Q: What does r2SCAN+rVV10 on rescaled rev-vdW-DF2 geometries give for subsurface interstitial C under the N-terminated ε-TaN(10-11) surface (1.2 C atoms/nm², most stable site up to 2.15 Å deep) (remark: the same calculation in rev-vdW-DF2 missed its lab check on pure metals; a host atom moved far off its site; metastable, as a structure with a displaced host atom lies lower)?
A: The energy change on absorbing C from CH4(g) and releasing 2 H2(g) (negative if energetically favourable) is 2.62 eV and the E_rel with respect to C_ads is 0.72 eV.

Task: estimate the rev-vdW-DF2 result for loss of one H atom from adsorbed CH3CHCH2 to the surface, forming CH3CHCH* and H*, on Si-terminated Mo5Si3(110).
Answer: d(C–H) at the transition state for the bond being cleaved 1.65 angstrom, magnitude of the imaginary frequency at the transition state in the rigid-slab approximation 993 cm⁻¹, net Bader charge on the adsorbate in the activated complex -1.51 e and ΔZPE‡ (forward) -0.16 eV

Task: estimate the r²SCAN result for substitutional Cl on the C site at the C-core 90° Shockley partial in the basal plane of CSi (space group P6_3mc, hexagonal) (4H polytype, Burgers vector 1/3⟨1-100⟩, line along ⟨11-20⟩, glide plane (0001), core structure: glide set, with the double-period reconstruction, one defect per 12.3 Å of line) (remark: not checked against measurements).
Answer: ε(+2/+1) − E_VBM,bulk at the core 1.01 eV, ε(+1/0) − E_VBM,bulk at the core 1.74 eV, ε(0/-1) − E_VBM,bulk at the core 2.08 eV, +3/+2 charge-state transition energy in the bulk crystal, away from the dislocation, referenced to the bulk valence band edge 1.36 eV, +2/+1 charge-state transition energy in the bulk crystal, away from the dislocation, referenced to the bulk valence band edge 1.81 eV and +1/0 charge-state transition energy in the bulk crystal, away from the dislocation, referenced to the bulk valence band edge 2.05 eV

Task: estimate the HSE06 on r2SCAN geometries result for HfO2 (hafnium oxide) (space group Pca2_1, orthorhombic) (polar orthorhombic, shortest axis b and longest a, tensile loading along [001] with the other five stress components relaxed) (remark: the same calculation in r2SCAN missed its lab check; the functionals may not fail in the same way).
Answer: theoretical tensile strength (estimated at the strain of the r2SCAN stress peak) 27.2 GPa

Task: estimate the ωB97M-V//ωB97X-D3(BJ) result for the gas-phase abstraction Co(EtCp)2 + H → Co(cyclo[C(CH2CH2)CHCHCHCH])(EtCp) + H2.
Answer: Eckart tunnelling correction κ for the highest-energy TS at 100 °C 3.7, Eckart tunnelling correction κ for the highest-energy TS at 200 °C 2.2, Eckart tunnelling correction κ for the highest-energy TS at 300 °C 1.7 and Eckart tunnelling correction κ for the highest-energy TS at 400 °C 1.5

Task: estimate the HSE06 ΔSCF on r2SCAN geometries result for an O atom (neighbours Ga at 1.89 Å (which has 4 O), Ga at 1.90 Å (4 O), Zn at 2.07 Å (4 O)) in gallium zinc oxide (amorphous, 1 Ga per 2 Zn) (no defects, quench #7) (remark: not checked against measurements; a learned potential made the glass).
Answer: O 1s core-level shift (CLS) from the mean O binding energy in the pristine film 0.29 eV

Task: estimate the r2SCAN+rVV10 result for a short-circuited Cu(111)/wurtzite ZnO(0001)/Cu(111) capacitor (monodomain ferroelectric 8 cation layers thick, fcc Cu constrained to its in-plane lattice, abrupt interfaces) (remark: not checked against measurements; a band edge is near the Fermi level in r2SCAN+rVV10, so carriers may spill into the film).
Answer: zero-field surface-normal polarization of the local structure at mid-thickness (layered hexagonal P6₃/mmc phase taken as P = 0) 86.8 μC/cm²

Q: What does optB88-vdW on rev-vdW-DF2 geometries give for an ordered monolayer of the thiol C11H25NS (R-SH → RS* + ½ H2, R = 11-aminoundecyl) on adsorbate-free Rh(111) surface (coverage 4.02 molecules nm⁻², 1 per surface cell) (remark: not checked against measurements)?
A: The energy change per molecule on reaction of the gas with the uncoated surface (negative if energy is released) is -3.31 eV.

Q: What does PBE0-D3(BJ)//ωB97X-D3(BJ) give for the gas-phase protolysis PtF6 + HCOOH → Pt(HCOO)F5 + HF (remark: the same calculation in ωB97M-V missed its lab check on activation energies; strong spin-orbit coupling is left out)?
A: The enthalpy barrier at 298 K with respect to the free reactants on the triplet potential energy surface is 14.8 kJ mol⁻¹.

Task: estimate the r²SCAN result for an O atom (bonded to 4 In; 2.95 Å from the defect) at interstitial H (charge +1; as a hydroxyl; nearest metals Zn at 2.3 Å, Zn at 2.5 Å, In at 2.6 Å, In at 2.8 Å and In at 2.8 Å) in amorphous In-Ga-Zn oxide (In:Ga:Zn = 3:1:1) (remark: such values missed their lab check; a learned potential made the glass; includes a lasting rearrangement of the glass).
Answer: ¹⁷O NMR quadrupolar coupling parameter C_Q 1.89 MHz and η_Q 0.21

Task: estimate the rev-vdW-DF2 result for an overlayer of Cl adatoms on the Al/Cu-terminated θ-phase CuAl2(101) surface (slab area 1.41 × 10⁻¹⁴ cm² per cell).
Answer: Φ at 0.7 adsorbates per nm² 4.71 eV, mean atoms-in-molecules (Bader) net charge per adsorbate at 0.7 per square nanometre -0.77 e, Φ at 2.8 adsorbates per nm² 4.96 eV, mean atoms-in-molecules (Bader) net charge per adsorbate at 2.8 per square nanometre -0.75 e, Φ at 4.3 adsorbates per nm² 5.04 eV and mean atoms-in-molecules (Bader) net charge per adsorbate at 4.3 per square nanometre -0.74 e

Q: What does HSE06 on r2SCAN geometries give for diamond (Fd-3m) with Ga on 0.781% of the C sites (1.4×10²¹ cm⁻³) (periodic array of neutral dopants, at the undoped r2SCAN lattice, no spin-orbit coupling) (remark: not checked against measurements; unreliable, as the coarse k-mesh may polarize the carriers falsely; its carriers are neither clearly free nor bound)?
A: The supercell magnetic moment per dopant atom is 1 μ_B, the site-projected magnetic moment of Ga is 0.15 μ_B and the magnetic moment on the neighbours of Ga is 0.30 μ_B.

Q: What does PBEsol ΔSCF on HSE06 geometries give for a Zn atom (bonded to 2 O at 1.95 to 1.97 Å and 1 Ga at 2.40 Å; 1.6 Å from the defect's centre; 0.6 Å into the amorphous InGaZn4O7 from the interface) at an O vacancy (charge 0; 2.0 Å into the amorphous InGaZn4O7 from the interface) in a stack of a-HfO2 on a-InGaZn4O7 (remark: atoms' shifts narrowly missed their lab check; one small model of the interface; includes a wider rearrangement of the stack; atoms move off their sites)?
A: The Zn 2p chemical shift relative to the same atom in the absence of the defect is 0.26 eV, the Zn 2p ΔBE, initial-state part (with defect minus without, same atom) is 0.87 eV and the final-state (screening) contribution to the Zn 2p binding energy shift relative to the same atom in the defect-free structure is -0.61 eV.

Q: What does transition-state theory on HSE06-D3(BJ)//r2SCAN+rVV10 give for the etch step (*N)2(*NH)SiF + HF(g) + H2O(g) → (*N)2SiF2···*NH2 + H2O(g) (HF adding across the Si-N back bond (to *NH), with H2O as the proton's relay; biaxially strained by -4%) on β-Si3N4(0001) with 6.0 NH2 and 6.0 NH per nm² (1.38 nm² cell) (remark: r2SCAN+rVV10 missed its lab check on barriers; other bonds change too; the products lie above the transition state)?
A: The log10(k/s⁻¹) for barrier crossing from the adsorbed state at 25 °C is -14.5, the log10(k/s⁻¹) for barrier crossing from the adsorbed state at 250 °C is -3.0 and the log10(k/s⁻¹) for barrier crossing from the adsorbed state at 600 °C is 3.0.

Q: What does HSE give for the complex formed by a H interstitial defect and a Ge-on-Si substitution in alpha-quartz O2Si (space group P3_221, trigonal) (M_tot = 1 μ_B at q = 0, M_tot = 0 μ_B at q = -1) (remark: it has rearranged away from the named sites; one charge is never the lowest (negative U))?
A: The configuration-coordinate difference ΔQ between the q = 0 and q = -1 equilibrium geometries is 5.33 amu^½ Å and the peak atomic displacement for the 0/-1 charge-state pair is 0.45 angstrom.

Task: estimate the RPBE//r2SCAN+rVV10 result for the reaction O-H* + SiF4 → O-SiF3* + HF (first ligand exchange) on hydroxylated α-Al2O3(0001), with 15.3 bridging OH per nm² (simulation box cross-sectional area: 1.37 nm2) (remark: not checked against measurements).
Answer: energy of the separated products relative to the separated reactants 0.57 eV, overall reaction energy at the most favourable site found (isolated reactants → isolated products) 0.37 eV, pre-desorption reaction energy E_rxn (vs. separated reactants) 0.18 eV and gaseous product desorption energy 0.39 eV

Task: estimate the PBEsol ΔSCF on r2SCAN+rVV10 geometries result for a surface Y atom (bonded to 6 O, and to S of the adsorbate; 1.5 Å below the adsorbate-free surface's top heavy atom) beside reacted EtSH (split into C2H5S (on Y) and H (on O)) on hydroxylated bixbyite Y2O3(111) substrate with 3.1 × 10¹⁴ bridging OH groups/cm² (0.52 nm⁻² coverage) (remark: its lab check passed, but had no case like this; its calibration, in a metal, may not carry over; other products may be lower; less sure for a transition metal in a compound).
Answer: Y 3d5/2 BE (vs. E_vac of the adsorbate-free surface, one-point calibration to experiment) 160.42 eV

Q: What does LAK on r2SCAN geometries give for an O atom (bonded to 2 In, 1 Ga and 1 Zn; 3.88 Å from the defect) at interstitial H (charge +1; as a hydroxyl; nearest metals Zn at 2.3 Å, Ga at 2.3 Å, Zn at 2.8 Å, Ga at 2.9 Å and Ga at 3.0 Å) in amorphous 1:3:2 indium-gallium-zinc oxide (remark: such values missed their lab check; a learned potential made the glass; includes a lasting rearrangement of the glass)?
A: The ¹⁷O NMR quadrupolar coupling parameter C_Q is -2.50 MHz.

Task: estimate the binary-encounter-Bethe (BEB) theory on G0W0 levels//ωB97X-D3(BJ) result for gaseous IrO2I (name: iododioxoiridium) (remark: not checked against measurements).
Answer: k_ion (Maxwellian electrons, k_BT = 2 eV) 3.7e-16 m³/s, k_ion (Maxwellian electrons, k_BT = 3 eV) 3e-15 m³/s, k_ion (Maxwellian electrons, k_BT = 5 eV) 1.9e-14 m³/s and k_ion (Maxwellian electrons, k_BT = 10 eV) 9.4e-14 m³/s

Q: What does LC-ωPBE give for a Ge dangling bond (backed by three Ge) near the interface of GeO2 on Ge(001) (0.9 Å into the Ge from interface 1, total charge 0, reaction: Ge• + HF → Ge-F + H) (remark: one path at one site in one model; a route with other bond changes is lower; the climb out of an intermediate well exceeds this barrier; more than one step, with one saddle converged; not checked against measurements)?
A: The activation energy of the reverse reaction is 0.08 eV.

Q: What does RPBE//r2SCAN+rVV10 give for the ligand transfer F* + HI → I* + HF, which hands I to a top Al atom (originally bonded to 6 F) on α-AlF3(01-12) at its sixfold site (1.92 nm² cell) (remark: r2SCAN+rVV10 missed its lab check on barriers; a higher saddle may lie on the way; the barrier may be largely the molecule's release from another site)?
A: The activation energy from the adsorbed state is 0.86 eV, the transition-state energy relative to the separated reactants is 0.74 eV, the barrier for the reverse step, starting from the adsorbed products is 0.93 eV and the overall barrier including desorption (largest rise from any state to a later one) is 0.86 eV.

Task: estimate the rev-vdW-DF2 result for the surface reaction Si2H6(a) → 2 SiH3(a) on Si-terminated Mo3Si (110) precovered with 8.9 Si per square nanometre (slab area 1.35 × 10⁻¹⁴ cm² per cell) (remark: not checked against measurements).
Answer: reaction energy for separately adsorbed reactants and products -1.13 eV

Task: estimate the PW6B95-D3(BJ)//ωB97X-D3(BJ) result for the exchange reaction W(CH3)6(g) + SiH2Cl2(g) → W(CH3)5Cl(g) + SiH2ClCH3(g) (remark: not checked against measurements).
Answer: ΔH of reaction at 298 K -70.3 kJ mol⁻¹

Task: estimate the r2SCAN+rVV10 result for an unsupported 6-cation-layer Hf0.5Zr0.5O2 (101) slab cleaved from the tetragonal P42/nmc phase (Miller indices w.r.t. a = 3.6, b = 3.6, c = 5.2 Å, alternating Hf/Zr planes, clean, 1 V_O and 2 Gd_Hf per 45 Å², subsurface dopants (cation layer 2)) (remark: not checked against measurements).
Answer: mean change on doping in the bond vectors of cation layer 1, counted from the face near the dopants 0.52 angstrom, mean change on doping in the bond vectors of cation layer 2, counted from the face near the dopants 0.33 angstrom, mean change on doping in the bond vectors of cation layer 3, counted from the face near the dopants 0.13 angstrom, mean change on doping in the bond vectors of cation layer 4, counted from the face near the dopants 0.06 angstrom, mean change on doping in the bond vectors of cation layer 5, counted from the face near the dopants 0.03 angstrom and mean change on doping in the bond vectors of cation layer 6, counted from the face near the dopants 0.02 angstrom